{"compound": "VIrPb", "space_group": "F4̄3m, no. 216", "method": "DFT-PBEsol", "νH": 0.410, "aggregate compressional wave velocity VP [km s⁻¹]": 3.992, "S-wave velocity of the polycrystalline material [km s⁻¹]": 1.561, "Debye temperature from elastic constants [K]": 196.9}
{"compound": "Fe3RuPt4", "space_group": "I4/mmm", "method": "DFT-PBEsol", "remark": "not the ground state", "νH": 0.285, "aggregate compressional wave velocity VP [km s⁻¹]": 5.130, "S-wave velocity of the polycrystalline material [km s⁻¹]": 2.811, "Debye temperature from elastic constants [K]": 390.3}
{"compound": "Nb3Cu", "space_group": "Cmmm", "method": "DFT-PBEsol", "νH": 0.370, "aggregate compressional wave velocity VP [km s⁻¹]": 5.247, "S-wave velocity of the polycrystalline material [km s⁻¹]": 2.385, "Debye temperature from elastic constants [K]": 317.3}
{"compound": "CaPdCu4", "space_group": "F-43m", "method": "DFT-PBEsol", "νH": 0.316, "aggregate compressional wave velocity VP [km s⁻¹]": 4.844, "S-wave velocity of the polycrystalline material [km s⁻¹]": 2.511, "Debye temperature from elastic constants [K]": 346.2}
{"compound": "Ba₂GaSbO₆", "space_group": "Fm3̄m, no. 225", "method": "DFT-r2SCAN", "νH": 0.258, "aggregate compressional wave velocity VP [km s⁻¹]": 6.315, "S-wave velocity of the polycrystalline material [km s⁻¹]": 3.606, "Debye temperature from elastic constants [K]": 506.0}
{"compound": "ScZrRuIr", "space_group": "F4̄3m, no. 216", "method": "DFT (LDA)", "νH": 0.317, "aggregate compressional wave velocity VP [km s⁻¹]": 5.361, "S-wave velocity of the polycrystalline material [km s⁻¹]": 2.776, "Debye temperature from elastic constants [K]": 365.6}
{"compound": "HfAuGa", "space_group": "F4̄3m, no. 216", "method": "DFT-HSE06", "νH": 0.302, "aggregate compressional wave velocity VP [km s⁻¹]": 4.220, "S-wave velocity of the polycrystalline material [km s⁻¹]": 2.249, "Debye temperature from elastic constants [K]": 275.6}
{"compound": "V2Mo", "space_group": "Fmmm", "method": "DFT-PBEsol", "νH": 0.352, "aggregate compressional wave velocity VP [km s⁻¹]": 6.362, "S-wave velocity of the polycrystalline material [km s⁻¹]": 3.042, "Debye temperature from elastic constants [K]": 425.3}
{"compound": "Ba₂ZrPdO₆", "space_group": "Fm3̄m, no. 225", "method": "DFT-r2SCAN", "νH": 0.253, "aggregate compressional wave velocity VP [km s⁻¹]": 6.561, "S-wave velocity of the polycrystalline material [km s⁻¹]": 3.774, "Debye temperature from elastic constants [K]": 520.8}
{"compound": "LuIr₄Au", "space_group": "F4̄3m, no. 216", "method": "DFT-PBEsol", "νH": 0.372, "aggregate compressional wave velocity VP [km s⁻¹]": 4.173, "S-wave velocity of the polycrystalline material [km s⁻¹]": 1.882, "Debye temperature from elastic constants [K]": 248.0}
{"compound": "Li6AsO5I", "space_group": "F-43m", "method": "DFT-PBEsol", "νH": 0.249, "aggregate compressional wave velocity VP [km s⁻¹]": 5.441, "S-wave velocity of the polycrystalline material [km s⁻¹]": 3.145, "Debye temperature from elastic constants [K]": 454.4}
{"compound": "ordered Hf₀.₇₅Ti₀.₂₅C", "space_group": "Pm3̄m, no. 221", "method": "DFT-HSE06", "νH": 0.183, "aggregate compressional wave velocity VP [km s⁻¹]": 6.859, "S-wave velocity of the polycrystalline material [km s⁻¹]": 4.273, "Debye temperature from elastic constants [K]": 613.4}